{"compound": "magnesium cadmium oxide MgCd2O3", "space_group": "Cmc21", "system": "conduction electrons", "method": "HSE06 + SOC", "absolute Seebeck coefficient S(T = 900 K) at doping level N = 1e+18 cm⁻³ [uV/K]": -473, "absolute Seebeck coefficient S(T = 900 K) at doping level N = 1e+19 cm⁻³ [uV/K]": -279, "absolute Seebeck coefficient S(T = 900 K) at doping level N = 1e+20 cm⁻³ [uV/K]": -112}
{"compound": "3R-CuYO2", "system": "p-type transport", "method": "HSE06 + SOC", "absolute Seebeck coefficient S(T = 900 K) at doping level N = 1e+18 cm⁻³ [uV/K]": 866, "absolute Seebeck coefficient S(T = 900 K) at doping level N = 1e+19 cm⁻³ [uV/K]": 668, "absolute Seebeck coefficient S(T = 900 K) at doping level N = 1e+20 cm⁻³ [uV/K]": 470, "absolute Seebeck coefficient S(T = 900 K) at doping level N = 1e+21 cm⁻³ [uV/K]": 272}